With PBEsol, we obtain for MgPSe (#31) a softest optical mode frequency at q = 0 (negative if unstable) of 50.15 cm-1.
With PBEsol+DMFT, we obtain for TiTa<sub>2</sub>Nb<sub>3</sub>N<sub>6</sub> (#156) a maximum dynamically screened moment of a d shell in the paramagnetic state of 0.216 Bohr magnetons, a maximum instantaneous local moment of a d shell of 1.572 Bohr magnetons and a quasi-particle mass in units of the bare band mass of 1.199.